compound, system, functional, remark, result
fcc Rh(111) / 7 atomic planes of Ta-terminated rock-salt TaN(111) / fcc Cu(111) junction, "bottom-up layer order, 12:9:13 surface meshes in the common cell, largest strain 1.2%, in-plane misorientation of close-packed rows 30° between layers 1 and 2 and 14° between layers 2 and 3", r²SCAN, an idealized interface; a layer is distorted or partly rebuilt; a lower structure may exist, interface spacing between TaN and the top Cu 2.20 angstrom; nearest-neighbour N–Cu spacing (minimum) between the TaN and the overlying Cu 3.37 angstrom; nearest-neighbour Ta–Cu spacing (minimum) between the TaN and the overlying Cu 2.45 angstrom
the bcc Mo(110) / 4 atomic planes of rock-salt TaC(001) / bcc Mo(110) junction, "listed from the bottom up, matched at 7:5:7 surface cells, strained by up to 0.8%, each crystal's close-packed rows turned from the last one's by 9° then 9°", r²SCAN, an idealized interface, interface spacing between the bottom Mo and TaC 2.18 angstrom; closest Mo-C approach between the lower Mo and the TaC 2.14 angstrom; closest Mo-Ta approach between the lower Mo and the TaC 2.63 angstrom
interface between fcc Cu(111) and B20-type PtAl(001), "stack given from the bottom upwards, 17:4 matched surface cells, coherency strain up to 1.9%, azimuthal misorientation 6° between successive crystals' close-packed rows", r²SCAN, an idealized interface, d⊥ between lower Cu and upper PtAl 2.42 angstrom; nearest-neighbour Cu–Al distance from the lower Cu to the upper PtAl 2.38 angstrom; nearest-neighbour Cu–Pt distance from the lower Cu to the upper PtAl 2.47 angstrom
Ta-terminated rock-salt TaN(111) / bcc W(110) junction, "stack given from the bottom upwards, 5:6 matched surface cells, coherency strain up to 1%, azimuthal misorientation 19° between successive crystals' close-packed rows", r²SCAN, an idealized interface, interlayer spacing (between the lower TaN and the upper W) 2.40 Å; closest N–W contact between the TaN below and the tungsten above 3.78 angstrom; closest Ta–W contact between the TaN below and the tungsten above 2.64 angstrom
CsCl-type RhAl(110) / one sheet of graphene / CsCl-type RhAl(110) junction, "listed bottom to top, matched 5:12:5 in surface cells, largest strain 0.6%, twist angles 5° then 5° between close-packed rows of neighbouring layers, using the sheet's zigzag rows", r2SCAN+rVV10, an idealized interface, interlayer spacing (between the graphene and the upper RhAl) 3.53 Å; shortest C-Al distance (between the graphene and the upper RhAl) 3.47 Å; shortest C-Rh distance (between the graphene and the upper RhAl) 3.61 Å
the CsCl-type RuAl(110) / MnP-type NiSi(010) junction, "listed from the bottom up, matched at 9:4 surface cells, strained by up to 2%, each crystal's close-packed rows turned from the last one's by 9°", r²SCAN, an idealized interface; a lower structure may exist, interlayer spacing (between the lower RuAl and the upper NiSi) 2.01 Å; shortest Al–Si distance across the lower RuAl/upper NiSi interface 2.49 angstrom; shortest Al–Ni distance across the lower RuAl/upper NiSi interface 2.39 angstrom; shortest Ru–Si distance across the lower RuAl/upper NiSi interface 2.28 angstrom; shortest Ru–Ni distance across the lower RuAl/upper NiSi interface 2.64 angstrom
W(110)/4 ML Ti(0001)/W(110) (bcc/hcp/bcc) stack, "ordered bottom → top, 15:14:15 lateral supercell, strained ≤1.3%, close-packed directions in parallel", r²SCAN, an idealized interface, plane-to-plane distance from the topmost titanium layer to the first tungsten layer above it 2.29 angstrom; minimum interatomic distance d(Ti–W) from the Ti to the upper W 2.68 angstrom
hcp/hcp Os/Ru (0001) heterointerface, "listed bottom to top, strain ≤ 0.6%, close-packed rows parallel", r²SCAN, an idealized interface, d_interlayer (bottom Os/top Ru) 2.13 angstrom; closest Os–Ru contact between the osmium below and the ruthenium above 2.65 angstrom
hcp Ru(0001) / C2/m Al8Mo3(010) junction, "stack given from the bottom upwards, 14:1 matched surface cells, coherency strain up to 2.4%, azimuthal misorientation 9° between successive crystals' close-packed rows", r²SCAN, an idealized interface, d⊥ between lower Ru and upper Al₈Mo₃ 2.18 angstrom; nearest-neighbour Ru–Al distance from the lower Ru to the upper Al₈Mo₃ 2.42 angstrom; nearest-neighbour Ru–Mo distance from the lower Ru to the upper Al₈Mo₃ 2.41 angstrom
the CsCl-type RhAl(110) / 4 atomic planes of rock-salt TiN(001) / CsCl-type RhAl(110) junction, "listed from the bottom up, matched at 7:10:7 surface cells, strained by up to 1%, each crystal's close-packed rows turned from the last one's by 9° then 9°", r²SCAN, an idealized interface, TiN/RhAl interfacial spacing (RhAl on top) 2.52 angstrom; d_min(N-Al) between the TiN and the top RhAl 2.11 angstrom; d_min(N-Rh) between the TiN and the top RhAl 2.24 angstrom; d_min(Ti-Al) between the TiN and the top RhAl 2.86 angstrom; d_min(Ti-Rh) between the TiN and the top RhAl 2.45 angstrom
MnP-type NiSi(010) / 7 atomic planes of N-terminated rock-salt TiN(111) / bcc Mo(110) junction, "ordered bottom → top, 5:19:20 lateral supercell, strained ≤3%, close-packed directions in parallel", r²SCAN, an idealized interface; a lower structure may exist, interlayer distance between the lower NiSi and TiN 1.50 angstrom; shortest Si-N contact at the bottom TiN-on-NiSi interface 1.73 angstrom; shortest Si-Ti contact at the bottom TiN-on-NiSi interface 2.66 angstrom; shortest Ni-N contact at the bottom TiN-on-NiSi interface 1.89 angstrom; shortest Ni-Ti contact at the bottom TiN-on-NiSi interface 2.70 angstrom
the Al-terminated θ-CuAl2(110) / 7 atomic planes of N-terminated rock-salt TiN(111) / Al-terminated θ-CuAl2(110) junction, "listed from the bottom up, matched at 7:19:7 surface cells, strained by up to 1.8%, each crystal's close-packed rows turned from the last one's by 10° then 10°", r²SCAN, an idealized interface; a layer is distorted or partly rebuilt; a lower structure may exist, TiN/CuAl₂ interfacial spacing (CuAl₂ on top) 1.04 angstrom; d_min(N-Al) between the TiN and the top CuAl₂ 1.87 angstrom; d_min(N-Cu) between the TiN and the top CuAl₂ 2.01 angstrom; d_min(Ti-Al) between the TiN and the top CuAl₂ 2.77 angstrom; d_min(Ti-Cu) between the TiN and the top CuAl₂ 2.86 angstrom